* Zn2SSe (space group Pm), Sb-for-S substitution (site 1 of 3), 1 of 6 replaced: SevenNet-0 (machine-learned potential) substitutional energy 2.12 eV
* LaPd2SbP (space group Cmme), Li substituting for Pd (5-fold site), 1 in 12: r²SCAN substitutional energy 0.61 eV
* intermetallic ZrNiCuAl (space group F-43m), Pb-for-Al substitution, 1 of 8 replaced: HSE (remark: doubtful) substitutional energy 1.03 eV
* calcium yttrium silver sulfide CaYAgS3 (space group C2/m), Bi-for-S substitution (next to 4 Ag and 2 Y), 1 of 18 replaced: HSE (remark: doubtful: it includes the strain energy of another functional's geometry) substitutional energy 3.06 eV
* intermetallic Au2Cu2SnBi (space group I4mm), Ag-for-Au substitution (next to 1 Au, 4 Bi, 4 Cu and 1 Sn), 1 of 10 replaced: r²SCAN substitutional energy 0.37 eV
* Ga7AlP2Sb6 (space group Cm), Sn substituting for Ga (site 4 of 7), 1 in 21: LDA (remark: doubtful: it includes the strain energy of another functional's geometry) substitutional energy 0.83 eV
* intermetallic Ti2Rh (space group I4/mmm), Ru-for-Rh substitution, 1 of 9 replaced: r²SCAN (remark: doubtful) substitutional energy 0.22 eV
* YRh2Ga2 (space group Cmme), Sn substituting for Ga (4-fold site), 1 in 12: r²SCAN substitutional energy 0.43 eV
* Zr6C2NSe3 (space group C2/m), Cl-for-Se substitution (site 1 of 2), 1 of 9 replaced: MACE-MPA-0 (machine-learned potential) substitutional energy 0.37 eV
* magnesium zinc tin oxide MgZnSnO4 (space group Cm), S-for-O substitution (site 5 of 6), 1 of 16 replaced: HSE (remark: doubtful: it includes the strain energy of another functional's geometry) substitutional energy 3.29 eV
* titanium molybdenum selenide TiMo3Se8 (space group Pmm2), As-for-Se substitution (site 3 of 4), 1 of 16 replaced: SevenNet-l3i5 (machine-learned potential) (remark: doubtful: it includes the strain energy of another functional's geometry) substitutional energy 0.90 eV
* intermetallic Ca6AuZn5 (space group C2/m), Al-for-Zn substitution (next to 8 Ca), 1 of 15 replaced: SG4 (remark: doubtful: it includes the strain energy of another functional's geometry) substitutional energy -0.03 eV
* intermetallic CoAl11 (space group P-3m1), Pt-for-Co substitution, 1 of 4 replaced: MACE-MPA-0 (machine-learned potential) substitutional energy -0.93 eV
* L12 Ni3Sn (space group Pm-3m), Pb substituting for Sn, 1 in 8: BEEF-vdW substitutional energy 1.32 eV
* Ge7S2Te5 (space group Cm), Bi-for-Te substitution (site 3 of 5), 1 of 15 replaced: PET-OMat-S (machine-learned potential) substitutional energy 0.93 eV
* HgCd5Se4Te2 (space group Cm), Bi-for-Te substitution (next to 3 Cd and 1 Hg), 1 of 6 replaced: HSE (remark: doubtful) substitutional energy 2.17 eV
* cadmium zinc oxide CdZn6O7 (space group Imm2), Cu-for-Zn substitution (site 3 of 3), 1 of 12 replaced: r²SCAN substitutional energy 2.43 eV
* In5GaP2Sb4 (space group Pmm2), Sn substituting for In (site 4 of 5), 1 in 10: HSE (remark: doubtful) substitutional energy 1.03 eV
* hafnium nickel germanide Hf4NiGe4 (space group C2/m), vanadium-for-Hf substitution (14-fold site), 1 of 12 replaced: GGA-PBEsol substitutional energy 1.52 eV
* tantalum aluminum carbide Ta5Al3C (space group P-31m), Zn-for-Al substitution, 1 of 18 replaced: GGA-PBEsol substitutional energy 0.57 eV
* anorpiment (As2S3), Zn-for-As substitution (site 1 of 4), 1 of 16 replaced: r²SCAN+D3(BJ)-ATM+SOC substitutional energy 0.41 eV
* InMgSiN3 (space group Cc), Ge-for-Si substitution, 1 of 8 replaced: HSE (remark: doubtful: it includes the strain energy of another functional's geometry) substitutional energy 2.53 eV
* intermetallic Ni3AgAl4 (space group P4/mmm), Co-for-Ni substitution (site 1 of 2), 1 of 12 replaced: HSE substitutional energy 0.93 eV
* scandium carbide Sc2C (space group P-3m1), Pb-for-Sc substitution, 1 of 18 replaced: TM (remark: doubtful: it includes the strain energy of another functional's geometry) substitutional energy 1.59 eV